Calculations on the midpoint configuration between AbC AcB and AbC BaC in antiparallel-stacked bilayer PtSe2 (in-plane lattice strained +4% along both axes, site letters run upward, cations lowercase and anions uppercase) with HSE06-D3(BJ) on r²SCAN+rVV10 geometries (remark: not checked against measurements; sensitive to the layer spacing, which this method didn't relax) yield an E_tot − E_tot(AbC AcB stacking) of 50.19 meV per unit cell.

Calculations on an antiparallel bilayer of PtSe2 on ZrS2 with its upper layer shifted 5/6 of the cell's long diagonal from AbC CbA stacking (sites lettered from the bottom, anions in capitals, strained to a common lattice, AbC AcB is at 1/3) with r²SCAN+rVV10 (remark: not checked against measurements) yield an E_tot − E_tot(AbC AcB stacking) of 51.99 meV per unit cell, an interlayer gap Δz between the interfacial atomic planes of 3.423 angstrom and a ΔV (top vacuum − bottom vacuum) of 100.6 mV.

With optB86b-vdW, we obtain for an antiparallel bilayer of SnS2 midway between AbC AcB and AbC BaC stacking (at -2% biaxial strain, sites lettered from the bottom, anions in capitals) (remark: not checked against measurements; sensitive to the choice of valence shells) an E_tot − E_tot(AbC AcB stacking) of 16.32 meV per unit cell and an interlayer gap Δz between the interfacial atomic planes of 3.120 angstrom.

Calculations on an antiparallel bilayer of HfSe2 on ZrSe2 with its upper layer shifted 1/6 of the cell's long diagonal from AbC CbA stacking (sites lettered from the bottom, anions in capitals, strained to a common lattice, AbC AcB is at 1/3) with r²SCAN+rVV10 (remark: not checked against measurements) yield an E_tot − E_tot(AbC AcB stacking) of 42.24 meV per unit cell, an interlayer gap Δz between the interfacial atomic planes of 3.479 angstrom and a ΔV (top vacuum − bottom vacuum) of 48.1 mV.

With HSE06-D3(BJ) on r²SCAN+rVV10 geometries, we obtain for the midpoint configuration between AbC AcB and AbC BaC in antiparallel-stacked bilayer HfS2 (in-plane lattice strained -2% along both axes, site letters run upward, cations lowercase and anions uppercase) (remark: not checked against measurements; sensitive to the layer spacing, which this method didn't relax) an E_tot − E_tot(AbC AcB stacking) of 16.27 meV per unit cell.

Calculations on antiparallel-stacked bilayer HfSe2 (AbC CbA) (in-plane lattice strained +4% along both axes, site letters run upward, cations lowercase and anions uppercase) with DFT (LDA) (remark: not checked against measurements) yield an E_tot − E_tot(AbC AcB stacking) of 55.83 meV per unit cell and an interlayer gap Δz between the interfacial atomic planes of 3.534 angstrom.

With r²SCAN+rVV10, we obtain for antiparallel-stacked bilayer SnSe2 (AbC CbA) (in-plane lattice strained -2% along both axes, site letters run upward, cations lowercase and anions uppercase) (remark: not checked against measurements) an E_tot − E_tot(AbC AcB stacking) of 78.89 meV per unit cell and an interlayer gap Δz between the interfacial atomic planes of 3.882 angstrom.

Calculations on an antiparallel bilayer of SnS2 on HfS2 in AbC CbA stacking (anion positions in capital letters, lowest plane first, strained to remove the lattice mismatch) with rev-vdW-DF2 (remark: not checked against measurements; sensitive to the choice of valence shells) yield an E_tot − E_tot(AbC AcB stacking) of 72.29 meV per unit cell and an interlayer gap Δz between the interfacial atomic planes of 3.565 angstrom.